Simulation summary

At the GFN1-xTB (tight binding) level, a two-dimensional structure of NbSe2 (niobium diselenide) shows a density of electronic states g(E) within roughly 0.2 eV on either side of the Fermi level of 1.607 states/eV per atom and a mean in-plane stiffness (2D Young's modulus) of 4.84 N/m. At the PBE level, ZnCdMn2 [#123] (remark: doubtful) shows an avg. NN distance at the Cd site (14 neighbors) of 3.005 Å. According to r2SCAN, In2Al8P5Sb5 [Cm] (+3% uniaxial strain along [010]) has a calculated band-gap energy of 0.87 eV. According to MACE-MPA-0 (machine-learned potential), SnTi2GeO8 [#35] has a volume per atom of 10.9 Å3/atom.